the aqueous half-reaction [SnF2(H2O)4]²⁺ + 2 e⁻ ⇌ [SnF2(H2O)] + 3 H2O / PBE0-D3(BJ)/SMD//B3LYP-D4 with 12 explicit outer waters (remark: the method's mean absolute error on like measurements is 0.19 V) / standard reduction potential vs SHE: 0.27 V
the aqueous half-reaction [Co(NO3)(H2O)5]²⁺ + e⁻ ⇌ [Co(NO3)(H2O)5]⁺, ligand, in any protonation state: nitrate / r2SCAN-D4/SMD//B3LYP-D4 with 12 explicit outer waters (remark: the method's mean absolute error on like measurements is 0.30 V) / standard reduction potential vs SHE: 1.01 V
aqueous half-reaction [Ru(OH)4(H2O)2] + e⁻ ⇌ [Ru(OH)4(H2O)2]⁻ / LC-ωPBE-D3(BJ)/SMD//B3LYP-D4 with no outer waters and a literature proton hydration energy (remark: the same calculation in ωB97M-V/SMD missed its lab check; the method's mean absolute error on like measurements is 0.44 V) / standard reduction potential vs SHE: -0.11 V
aqueous half-reaction [CrO2F(OH)] + 2 H2O + 3 H⁺ + 3 e⁻ ⇌ [CrF(OH)2(H2O)3] / PBE0-D3(BJ)/SMD//B3LYP-D4 with no outer waters (remark: the same calculation in ωB97M-V/SMD missed its lab check; the method's mean absolute error on like measurements is 0.38 V) / standard reduction potential vs SHE: 1.32 V
electrode reaction [Pd(OH)3(H2O)3]⁺ + 2 e⁻ = [Pd(OH)3(H2O)]⁻ + 2 H2O in water / ωB97M-V/C-PCM//B3LYP-D4 with no outer waters and a literature proton hydration energy (remark: the same calculation in ωB97M-V/SMD missed its lab check) / standard reduction potential vs SHE: 1.33 V
aqueous half-reaction [MoO(OH)2(H2O)3]⁺ + e⁻ ⇌ [Mo(OH)4(H2O)2] / LC-ωPBE-D3(BJ)/SMD//B3LYP-D4 with no outer waters and a literature proton hydration energy (remark: the same calculation in ωB97M-V/SMD missed its lab check; the method's mean absolute error on like measurements is 0.44 V) / standard reduction potential vs SHE: -0.30 V
the aqueous half-reaction [MoO2Cl(OH)(H2O)2] + e⁻ ⇌ [MoOCl(OH)3(H2O)]⁻ / ωB97M-V/SMD//B3LYP-D4 with no outer waters and a literature proton hydration energy (remark: this method missed its lab check; the method's mean absolute error on like measurements is 0.49 V) / standard reduction potential vs SHE: 0.32 V
the aqueous half-reaction [SnF4(OH)2]²⁻ + 2 H⁺ + 2 e⁻ ⇌ [SnF4]²⁻ + 2 H2O / r2SCAN-D4/SMD//B3LYP-D4 with 12 explicit outer waters (remark: the method's mean absolute error on like measurements is 0.30 V) / standard reduction potential vs SHE: -0.01 V
aqueous half-reaction [SnCl3(OH)3]²⁻ + 2 H⁺ + 2 e⁻ ⇌ [SnCl3(OH)]²⁻ + 2 H2O / r2SCAN-D4/SMD//B3LYP-D4 with 12 explicit outer waters (remark: the method's mean absolute error on like measurements is 0.30 V; a species often fell apart among outer waters) / standard reduction potential vs SHE: 0.11 V
aqueous half-reaction [PtCl3(OH)(H2O)2] + 2 e⁻ ⇌ [PtCl3(OH)]²⁻ + 2 H2O / r2SCAN-D4/SMD//B3LYP-D4 with 12 explicit outer waters (remark: the method's mean absolute error on like measurements is 0.30 V) / standard reduction potential vs SHE: 0.63 V
the aqueous half-reaction [RuO4]⁻ + H2O + H⁺ + e⁻ ⇌ [RuO3(OH)(H2O)]⁻ / PBE0-D3(BJ)/SMD//B3LYP-D4 with no outer waters (remark: the same calculation in ωB97M-V/SMD missed its lab check; the method's mean absolute error on like measurements is 0.38 V) / standard reduction potential vs SHE: 0.99 V
the aqueous half-reaction [PtCl3(OH)2(H2O)]⁻ + 2 H⁺ + 2 e⁻ ⇌ [PtCl3(H2O)]⁻ + 2 H2O / LC-ωPBE-D3(BJ)/SMD//B3LYP-D4 with no outer waters (remark: the same calculation in ωB97M-V/SMD missed its lab check; the method's mean absolute error on like measurements is 0.44 V; a species may have a lower form) / standard reduction potential vs SHE: 1.27 V
aqueous half-reaction [VO2F2]⁻ + H2O + H⁺ + e⁻ ⇌ [VOF2(OH)(H2O)]⁻ / ωB97M-V/SMD//B3LYP-D4 with 12 explicit outer waters (remark: the method's mean absolute error on like measurements is 0.19 V) / standard reduction potential vs SHE: 1.15 V
half-reaction [SbCl2(OH)4]⁻(aq) + 2 H⁺(aq) + 2 e⁻ → [SbCl2(OH)2]⁻(aq) + 2 H2O / r2SCAN-D4/SMD//B3LYP-D4 with 12 explicit outer waters (remark: the method's mean absolute error on like measurements is 0.30 V) / standard reduction potential vs SHE: 0.59 V
aqueous half-reaction [MoO(OH)3(H2O)] + H2O + e⁻ ⇌ [Mo(OH)5(H2O)]⁻ / r2SCAN-D4/SMD//B3LYP-D4 with 12 explicit outer waters (remark: the method's mean absolute error on like measurements is 0.30 V) / standard reduction potential vs SHE: -0.93 V
the aqueous half-reaction [VOF3(HF)(H2O)] + H⁺ + e⁻ ⇌ [VF4(H2O)2] / LC-ωPBE-D3(BJ)/SMD//B3LYP-D4 with no outer waters (remark: the same calculation in ωB97M-V/SMD missed its lab check; the method's mean absolute error on like measurements is 0.44 V) / standard reduction potential vs SHE: 1.36 V
electrode reaction [Au(OH)2(H2O)2]⁺ + 2 e⁻ = [Au(OH)2]⁻ + 2 H2O in water / ωB97M-V/C-PCM//B3LYP-D4 with no outer waters and a literature proton hydration energy (remark: the same calculation in ωB97M-V/SMD missed its lab check) / standard reduction potential vs SHE: 1.37 V
aqueous half-reaction [Co(NH3)3(H2O)3]³⁺ + e⁻ ⇌ [Co(NH3)3(H2O)3]²⁺ / LC-ωPBE-D3(BJ)/SMD//B3LYP-D4 with no outer waters and a literature proton hydration energy (remark: the same calculation in ωB97M-V/SMD missed its lab check; the method's mean absolute error on like measurements is 0.44 V; a species may have a lower form) / standard reduction potential vs SHE: 1.31 V
aqueous half-reaction [Ce(OH)(H2O)7]³⁺ + H⁺ + e⁻ ⇌ [Ce(H2O)8]³⁺ / ωB97M-V/SMD//B3LYP-D4 with 12 explicit outer waters (remark: the method's mean absolute error on like measurements is 0.19 V) / standard reduction potential vs SHE: 2.10 V
aqueous half-reaction [MoOCl2(OH)(H2O)2] + H⁺ + e⁻ ⇌ [MoOCl2(H2O)3] / r2SCAN-D4/SMD//B3LYP-D4 with 12 explicit outer waters (remark: the method's mean absolute error on like measurements is 0.30 V) / standard reduction potential vs SHE: -0.47 V
aqueous half-reaction [Fe(NH3)5(H2O)]³⁺ + e⁻ ⇌ [Fe(NH3)5(H2O)]²⁺ / LC-ωPBE-D3(BJ)/SMD//B3LYP-D4 with no outer waters and a literature proton hydration energy (remark: the same calculation in ωB97M-V/SMD missed its lab check; the method's mean absolute error on like measurements is 0.44 V) / standard reduction potential vs SHE: 1.02 V
aqueous half-reaction [MoOF2(OH)3]²⁻ + H⁺ + e⁻ ⇌ [MoF2(OH)4]²⁻ / PBE0-D3(BJ)/SMD//B3LYP-D4 with no outer waters (remark: the same calculation in ωB97M-V/SMD missed its lab check; the method's mean absolute error on like measurements is 0.38 V) / standard reduction potential vs SHE: -0.38 V
aqueous half-reaction [Cu(CH4N2S)(H2O)5]²⁺ + e⁻ ⇌ [Cu(CH4N2S)(H2O)3]⁺ + 2 H2O, ligand, in any protonation state: thiourea / PBE0-D3(BJ)/SMD//B3LYP-D4 with no outer waters and a literature proton hydration energy (remark: the same calculation in ωB97M-V/SMD missed its lab check; the method's mean absolute error on like measurements is 0.38 V; a structure keeps a stray imaginary mode) / standard reduction potential vs SHE: 0.84 V
cathodic half-reaction converting [MnCl2(H2O)4]⁺ to neutral [MnCl2(H2O)4] in aqueous media / PBE0-D3(BJ)/SMD//B3LYP-D4 with 12 explicit outer waters (remark: the method's mean absolute error on like measurements is 0.19 V) / standard reduction potential vs SHE: 1.62 V